DFT results

GGA-PBEsol predicts that orthorhombic In2BPAs2 [No. 44] has a density of states within about 0.2 eV of the Fermi level of 0.091 states/eV per atom.
GAM predicts that rhombohedral VHgF6 [No. 148] has a density of states within about 0.2 eV of the Fermi level of 0.800 states/eV per atom, a spin polarisation near the Fermi level of 100 % and a largest spin moment on one atom of 1.014 μB.
vdW-DF-cx predicts that rhombohedral WNb2Hf2C5 [No. 160] (+1.6% biaxial strain in the (0001) plane, other dimensions held) has a density of states within about 0.2 eV of the Fermi level of 0.278 states/eV per atom.
LDA predicts that Ta [Fd-3m] has a density of states within about 0.2 eV of the Fermi level of 0.991 states/eV per atom.
HSE gives trigonal Al2CuNiCo [No. 156] a density of states within about 0.2 eV of the Fermi level of 0.355 states/eV per atom.
PBEsol+SOC gives monoclinic Sn2TiS2Te2Se2 [No. 12] a density of states within about 0.2 eV of the Fermi level of 0.331 states/eV per atom.
PBEsol+SOC predicts that YCuC [P42/mmc] has a density of states within about 0.2 eV of the Fermi level of 0.303 states/eV per atom.
Measurements on CrAs (MnP type, Pnma) find an ordered moment of 1.7 μB (for Cr, double helical order). WC gives tetragonal CrAs [No. 109] a density of states within about 0.2 eV of the Fermi level of 0.548 states/eV per atom, a mean Fermi velocity of 2.861 10⁵ m/s, a spin polarisation near the Fermi level of 72.82 % and a largest spin moment on one atom of 3.242 μB.